DFT results

MACE-MPA-0 (machine-learned potential) gives Sn2Pb2CGe3 (space group Pmm2) a lowest ω_opt(Γ) (< 0 if imaginary) of 37.88 cm^-1.

r²SCAN0 predicts that La6IrO12 (space group R-3) has a magnetic moment per atom of 0.16 μ_B/atom.

PBEsol+D3(BJ) gives Li10N3Br (space group P-6m2) a cell volume per atom of 12.5 Å³/atom.

HISS predicts that MgZr2Rh (space group P4mm) (P = 6 GPa) has a lowest ω_opt(Γ) (< 0 if imaginary) of 139.8 cm^-1.

DFT-LDA predicts that Be3HgTe4 (space group P-43m) ((110) plane strained biaxially by +3%, remaining dimensions unchanged) (remark: doubtful) has a direction-averaged optical dielectric constant of 9.205 and a long-wavelength index of refraction (isotropic average) of 3.034.

r2SCAN meta-GGA gives Cu3AsS4 (space group Pmn2_1) (+1% equibiaxial strain in (100)) a strain energy E_s of 1.718 meV atom⁻¹ and an average in-plane stress (tensile positive) of 1.514 GPa.

mBEEF predicts that YTi2Mn3 (space group P4/mmm) (remark: doubtful: the cell isn't fully relaxed) has a density of states N(E) averaged over approximately E_F ± 0.2 eV of 1.084 states/eV per atom, a spin polarization near E_F of -43.18 % and a largest atomic spin magnetic moment of 3.655 μB.

r2SCAN meta-GGA gives GaAsO3 (space group R3m) a cell volume per atom of 12.5 Å³/atom.

MACE-MPA-0 (machine-learned potential) predicts that LaIn2NC2 (space group P-3m1) has a B_0 of 99 GPa.

DFT (PBEsol) gives BaAlInO4 (space group P63) a cell volume per atom of 16.6 Å³/atom.

r2SCAN meta-GGA gives Cu2Te2S (space group C2/m) ((001) plane strained biaxially by +3%, remaining dimensions unchanged) (remark: without LO-TO splitting) a maximum zone-center phonon frequency (no LO-TO splitting) of 239 cm^-1.

QSGW predicts that KNaAu2S2 (space group Amm2) has a calculated E_g of 3.79 eV.

AM05 predicts that KHg2InSe4 (space group I222) has a ΔH_f of -0.55 eV/atom.

HSE06 hybrid DFT gives Ba2TiS2Te2 (space group I4/mmm) a density of states N(E) averaged over approximately E_F ± 0.2 eV of 0.027 states/eV per atom.

DFT (PBEsol) gives SrMg2CuGa (space group I4mm) a ΔH_f of -0.19 eV/atom.

HSE06 hybrid DFT predicts that Ga4Al2N4SbP (space group Cm) ((100) plane strained biaxially by +3%, remaining dimensions unchanged) has a density of states N(E) averaged over approximately E_F ± 0.4 eV of 0.050 states/eV per atom, a strain energy E_s of 26.30 meV atom⁻¹ and an average in-plane stress (tensile positive) of 8.972 GPa.